Computed values

At the PET-MAD-S 1.6 (machine-learned potential) level, orthorhombic TiNbRu3Al3 [Pmm2] (remark: without LO-TO splitting) shows an ω_max(Γ) of 410 cm^-1.
At the DFT (PBEsol) level, Mo2Sn2S7Se [P3m1] (at 1 GPa) (remark: doubtful: the average over energy may be far from the value at the Fermi level itself, and can even change the other way) shows an electronic density of states near the Fermi level (within about 0.4 eV) of 0.379 states/eV per atom.
According to MACE-MPA-0 (machine-learned potential), tetragonal ZrTlAl2 [P4/mmm] (remark: without LO-TO splitting) has an ω_max(Γ) of 268 cm^-1.
At the DFT (PBEsol) level, monoclinic BaNa2GeSSe3 [Cm] ((001) plane strained biaxially by +2%, remaining dimensions unchanged) shows an electron effective mass of 0.47 m_e.